Calculated properties

With r2SCAN+rVV10//rev-vdW-DF2, we obtain for HI adsorbed on Ir(111) precovered with 3.1 acac per nm² (1.61 nm² cell, acac: acetylacetonate) (remark: the same calculation in rev-vdW-DF2 missed its lab check on clean surfaces; an adsorbed state may be short-lived; the layer has a lower arrangement that the search missed; the search may have missed a lower arrangement of the layer; the clean surface was searched harder than the layer; the clean surface's cell may differ in width; it binds differently on the clean surface) a ΔΔE_ads vs. clean surface (positive = weaker binding) of 0.57 eV.

Calculations on CH3OH on Ru(10-15) with 1.2 chd nm⁻² preadsorbed (1.69 nm² cell, chd: 1,3-cyclohexadiene) with rev-vdW-DF2 (remark: this method missed its lab check on clean surfaces; the clean surface's cell may differ in width) yield a ΔΔE_ads vs. clean surface (positive = weaker binding) of 0.21 eV.